Simulation summary

At the r²SCAN+D3(BJ) level, Ti2SnSe6 [P-31m] (at 0.5 GPa) shows a theoretical E_gap of 0.00 eV.